Q: What does r2SCAN+rVV10 with HSE06 band edges give for the MoS₂ (0001) [R3m]/Al₄SiC₄ (10-10) [P6₃mc] interface?
A: The valence band offset (MoS₂ relative to Al₄SiC₄) is 0.180 eV and the conduction band offset (MoS₂ relative to Al₄SiC₄) is -0.342 eV.

Task: estimate the r2SCAN result for Mn₂Fe₃Si in R-3m.
Answer: highest magnetic moment on any atom 3.78 μ_B, net magnetization 0.00 T, modulus of the electron spin polarization P(EF) 0.00 % and energy of the lowest non-ferromagnetic order relative to the ferromagnetic state -51 meV per magnetic atom

Q: What does r2SCAN+rVV10 with HSE06 band edges give for the MgPSe₃ (0001) [R-3]/LiO (0001) [P6₃/mmc] interface?
A: The valence band offset (MgPSe₃ relative to LiO) is -1.64 eV and the conduction band offset (MgPSe₃ relative to LiO) is -3.00 eV.

Task: estimate the r2SCAN result for Ca2Mn2ZnAs2O2 in I4/mmm.
Answer: net magnetic moment μ 0.0 μ_B/atom

Task: estimate the r2SCAN+rVV10 with HSE06 band edges result for P-3m1 Ag2F(01-11) on P-3m1 MgBr2(0001) (remark: this method failed a lab check: a barrier's change between two metals on one substrate).
Answer: Schottky barrier height for electrons 1.62 eV and Schottky barrier height for holes 3.84 eV

Task: estimate the r2SCAN result for Sc on a GaAs (110) substrate.
Answer: interfacial energy per unit area (γ_int) -2.79 J/m2

Q: What does r2SCAN+rVV10 give for Cu (111) [Fm-3m]/PtCoO₂ (0001) [R-3m], lattice match 4?
A: The work of separation per unit area is 5.02 J/m2, the closest atomic contact across the interface is 2.40 angstrom and the work function of Cu minus that of PtCoO₂ is -0.146 eV.

Task: estimate the r2SCAN+rVV10 with HSE06 band edges result for the ZnF₂ (100) [P4₂/mnm]/ZrS₃ (001) [P2₁/m] interface.
Answer: valence band offset (ZnF₂ relative to ZrS₃) -3.37 eV and conduction band offset (ZnF₂ relative to ZrS₃) 0.816 eV